{"formula": "CsBF4 (caesium tetrafluoroborate)", "sg": "Pnma", "case": "point defect Rb_Cs, site fraction 1/4", "xc": "r2SCAN+rVV10", "substitutional energy [eV]": 0.10}
{"formula": "GaB2P2Sb", "sg": "P3m1", "case": "Si substituting for P (next to 3 B and 1 Ga), 1 in 8", "xc": "hybrid DFT (HSE06)", "remark": "doubtful: it includes the strain energy of another functional's geometry", "substitutional energy [eV]": 0.43}